gaseous HfF4(NMe3), name: tetrafluoro(trimethylamine)hafnium / B2GP-PLYP-D3(BJ)//ωB97X-D3(BJ) (remark: not checked against measurements) / vertical ionization energy 10.85 eV / adiabatic ionization energy (the cation is in loosely held pieces) 8.81 eV
amorphous In-Ga-Zn oxide (In:Ga:Zn = 2:1:1), In atom (bonded to 5 O at 2.02 to 2.23 Å), defect-free, quenched sample 6 / LAK on r²SCAN geometries (remark: such values missed their lab check, which had only other elements; a learned potential made the glass) / quadrupole coupling C_Q of ¹¹⁵In 269 MHz